Simulation summary

1. In6W0.75Te0.25O12 (R-3), chemically disordered alloy: HSE06 hybrid DFT calculated band gap in the presence of spin-orbit coupling 3.43 eV, calculated min. direct gap 3.57 eV, calculated band-gap bowing 0.49 eV
2. GaP (gallium phosphide), Ga-vacancy-assisted migration of Ga-site Y, charge state -3: HSE06 hybrid DFT migration barrier in all three dimensions 2.55 eV
3. garnet-type Ca3In2Si3O12, Al_Si defect, Δμ at the growth limit of lowest defect ΔH_f: r²SCAN with HSE06 band edges (remark: further charges may be stable) defect formation energy at the valence band maximum (q = +1) 1.73 eV, defect formation energy at the valence band maximum (q = 0) 1.38 eV, defect formation energy at the valence band maximum (q = -1) 3.00 eV
4. ordered BaZr0.125Ti0.875O3 (I4mm): r2SCAN meta-GGA energy above the convex hull 5 meV per atom, atomisation energy per atom 6.50 eV atom⁻¹, density 6.01 g/cm³